DFT results

Cs2SnPbSe6 (P1) by DFT (PBEsol) → computed Eg^dir 0.463 eV
Pd3In2 (P-3m1) by DFT (PBEsol) → D(E) averaged from about 0.2 eV below to about 0.2 eV above EF 0.473 states/eV per atom